Simulation summary

- BaTi2O5 (space group C2): r²SCAN volumetric mass density 5.09 g/cc, decomposition energy ΔEd (compound minus competing phases) 5 meV/atom, E_coh 6.59 eV per atom [expt.: density = 5.2 g/cm³ (monoclinic, single crystal)]
- RbAuSe (space group Cmcm): r2SCAN+rVV10 volumetric mass density 6.40 g/cc, decomposition energy ΔEd (compound minus competing phases) -43 meV/atom, E_coh 3.26 eV per atom
- wurtzite ZnTe: r2SCAN+rVV10 volumetric mass density 5.70 g/cc, decomposition energy ΔEd (compound minus competing phases) 6 meV/atom, E_coh 2.62 eV per atom [expt.: ZnTe (F-43m): cohesive energy = 2.28 eV per atom (heats of formation); ZnTe (zincblende, F-43m): density = 5.636 g/cm³]
- RbScO2 (space group R-3m): r²SCAN volumetric mass density 4.60 g/cc, decomposition energy ΔEd (compound minus competing phases) -22 meV/atom, E_coh 5.53 eV per atom
- stannite Cu2CdSnSe4 (space group I-42m): r²SCAN volumetric mass density 5.70 g/cc, decomposition energy ΔEd (compound minus competing phases) 7 meV/atom, E_coh 3.23 eV per atom, density of states at the Fermi energy 0.00 per eV per atom [expt.: density = 5.76 g/cm³ (tetragonal)]
- BeCdSn2As4 (space group I-4): r²SCAN volumetric mass density 5.44 g/cc, decomposition energy ΔEd (compound minus competing phases) 23 meV/atom, E_coh 3.06 eV per atom
- Sr3Ga2P4 (space group C2/c): r²SCAN volumetric mass density 3.89 g/cc, decomposition energy ΔEd (compound minus competing phases) -14 meV/atom, E_coh 3.79 eV per atom [expt.: density = 3.931 g/cm³ (monoclinic, single crystal, 200 K, X-ray density)]
- CuBSeS (space group Cc): r²SCAN volumetric mass density 4.99 g/cc, decomposition energy ΔEd (compound minus competing phases) 35 meV/atom, E_coh 4.20 eV per atom
- Pt3Bi2S2 (space group I213): r²SCAN volumetric mass density 11.56 g/cc, decomposition energy ΔEd (compound minus competing phases) 51 meV/atom, E_coh 4.31 eV per atom, density of states at the Fermi energy 0.19 per eV per atom
- CaAg2Ga (space group Pnma): r²SCAN volumetric mass density 6.52 g/cc, decomposition energy ΔEd (compound minus competing phases) 20 meV/atom, E_coh 2.99 eV per atom, density of states at the Fermi energy 0.31 per eV per atom
- BaLu2O4 (space group Pnma): r²SCAN volumetric mass density 8.82 g/cc, decomposition energy ΔEd (compound minus competing phases) -1 meV/atom, E_coh 6.73 eV per atom
- Hg3Tl3S (space group P21/m): r²SCAN volumetric mass density 10.19 g/cc, decomposition energy ΔEd (compound minus competing phases) 33 meV/atom, E_coh 1.69 eV per atom, density of states at the Fermi energy 0.23 per eV per atom
- ZrAu (space group Cmcm): optB86b-vdW volumetric mass density 11.93 g/cc, decomposition energy ΔEd (compound minus competing phases) 57 meV/atom, density of states at the Fermi energy 1.17 per eV per atom
- CuHg2InS4 (space group I-4): r²SCAN volumetric mass density 6.25 g/cc, decomposition energy ΔEd (compound minus competing phases) 10 meV/atom, E_coh 2.80 eV per atom, density of states at the Fermi energy 0.00 per eV per atom
- LiVO3 (space group R3c): r²SCAN volumetric mass density 3.73 g/cc, decomposition energy ΔEd (compound minus competing phases) 26 meV/atom, E_coh 5.46 eV per atom [expt.: LiVO3 (monoclinic, C2/c): density = 3.0005 g/cm³]
- rhombohedral BiFeO3: r2SCAN+U volumetric mass density 8.29 g/cc, decomposition energy ΔEd (compound minus competing phases) 4 meV/atom [expt.: density = 8.38 g/cm³ (bulk)]
- anatase TiO2 (space group I41/amd): r²SCAN volumetric mass density 3.88 g/cc, decomposition energy ΔEd (compound minus competing phases) -151 meV/atom, E_coh 6.78 eV per atom [expt.: density = 3.9 g/cm³ (anatase, specific gravity), cohesive energy = 6.5625 eV per atom (anatase, 0 K)]
- Zr4TaC4 (space group I4/m): r²SCAN volumetric mass density 7.81 g/cc, decomposition energy ΔEd (compound minus competing phases) 73 meV/atom, E_coh 7.66 eV per atom, density of states at the Fermi energy 0.44 per eV per atom
- brannerite-type MnV2O6: r2SCAN+U volumetric mass density 4.13 g/cc, decomposition energy ΔEd (compound minus competing phases) -16 meV/atom
- Ta3Al2C (space group P4132): r²SCAN volumetric mass density 11.51 g/cc, decomposition energy ΔEd (compound minus competing phases) -3 meV/atom, E_coh 6.94 eV per atom, density of states at the Fermi energy 0.28 per eV per atom
- Zr5Sb3O (space group P63/mcm): PBEsol volumetric mass density 8.11 g/cc, decomposition energy ΔEd (compound minus competing phases) 56 meV/atom, density of states at the Fermi energy 0.43 per eV per atom
- Zr3Os (space group I-42m): r²SCAN volumetric mass density 9.26 g/cc, decomposition energy ΔEd (compound minus competing phases) 16 meV/atom, E_coh 6.59 eV per atom, density of states at the Fermi energy 1.20 per eV per atom
- Sb8Te9 (space group R-3m): HSE06+D3 volumetric mass density 6.87 g/cc, decomposition energy ΔEd (compound minus competing phases) 2 meV/atom
- Sc3Pt2 (space group P4/mbm): r2SCAN+rVV10 volumetric mass density 8.97 g/cc, decomposition energy ΔEd (compound minus competing phases) 53 meV/atom, E_coh 6.06 eV per atom, density of states at the Fermi energy 0.60 per eV per atom
- Nd5Ga2 (space group C2/c): r²SCAN volumetric mass density 6.51 g/cc, decomposition energy ΔEd (compound minus competing phases) 35 meV/atom, density of states at the Fermi energy 0.82 per eV per atom
- Ag4TeSe5 (space group I4/m): r2SCAN+rVV10 volumetric mass density 7.38 g/cc, decomposition energy ΔEd (compound minus competing phases) 4 meV/atom, E_coh 2.96 eV per atom, density of states at the Fermi energy 0.44 per eV per atom
- Ba2LaNbO6 (space group C2/m): r²SCAN volumetric mass density 6.18 g/cc, E_coh 6.44 eV per atom
- SmBi2TiNbO9 (space group P21): HSEsol volumetric mass density 7.93 g/cc, decomposition energy ΔEd (compound minus competing phases) -9 meV/atom
- Ca2Rh2Al (space group Immm): r²SCAN volumetric mass density 5.09 g/cc, decomposition energy ΔEd (compound minus competing phases) 5 meV/atom, E_coh 4.40 eV per atom, density of states at the Fermi energy 0.42 per eV per atom
- Ta6O (space group C2/m): r²SCAN volumetric mass density 16.06 g/cc, decomposition energy ΔEd (compound minus competing phases) 9 meV/atom, E_coh 7.85 eV per atom, density of states at the Fermi energy 0.52 per eV per atom
- ScTl (space group P4/mmm): r²SCAN volumetric mass density 9.03 g/cc, decomposition energy ΔEd (compound minus competing phases) -23 meV/atom, E_coh 3.41 eV per atom, density of states at the Fermi energy 0.59 per eV per atom
- CuZn2AlS4 (space group I-4): r²SCAN volumetric mass density 3.83 g/cc, decomposition energy ΔEd (compound minus competing phases) 3 meV/atom, E_coh 3.75 eV per atom